According to RPBE on rescaled r2SCAN geometries, cleavage fracture on a (111) plane decorated with As_Ir substitutional defects in iridium (Fm-3m, cubic) (Γ_As = 3.91 nm⁻² (1 per 4 primitive 2D cells), cell charge q = 0, cleaved between atomic planes spaced by 2.22 Å) (remark: not checked against measurements) has a change in rigid work of separation per As atom relative to the pure crystal of -1.32 eV, a maximum traction under rigid separation (estimated at the r2SCAN peak-traction opening) of 29.3 GPa and a relative change in cohesive strength vs. the pure crystal (estimated at the r2SCAN peak-stress separation) of -21.4 %.